Simulation summary

Q: What does HSE06 give for the BaO17Sc4Si5 (001) surface in P21/m, no. 11 (2 O termination above Ba (out of BaO2), 2 O, 2 Si, Sc2O2, 2 O, 2 O (out of BaO2) and Si, from the bulk band edges)?
A: The electron affinity (EA) is 1.77 eV.

Task: estimate the HSE06 result for the BBaF2GaO3 (10-10) surface in P63/m, no. 176 (a half layer of Ba termination above O, from the bulk band edges).
Answer: electron affinity (EA) 0.07 eV

Task: estimate the r²SCAN+U result for the BCaH3NiO10P2 (10-1) surface in C2/c, no. 15 (O (out of 3 O) termination above PO, H, 2 O (out of 3 O) and O, from the bulk band edges).
Answer: electron affinity (EA) 4.57 eV

Q: What does r²SCAN give for the Bi2Cu2O2STe (102) surface in P4mm, no. 99 (O termination above Cu and Te, from the bulk band edges)?
A: The electron affinity (EA) is 4.14 eV.

Task: estimate the HSE06 result for the Ga2MgO8V3 (100) surface in C2/m, no. 12 (V2O4 termination above Ga, from the bulk band edges).
Answer: electron affinity (EA) 3.48 eV

Task: estimate the r²SCAN+rVV10 result for the (010) surface of K2S3 in Cmc21 (ending in S over 2 S, from the bulk band edges).
Answer: electron affinity (EA) 3.28 eV

Task: estimate the r²SCAN+rVV10 result for the (110) surface of SeO2 in P42/mbc (ending in half a plane of O over Se, from the bulk band edges).
Answer: electron affinity (EA) 3.71 eV

Task: estimate the r²SCAN result for the BaGe4O9 (10-10) surface in P321, no. 150 (O termination above GeO, from the bulk band edges).
Answer: electron affinity (EA) 4.38 eV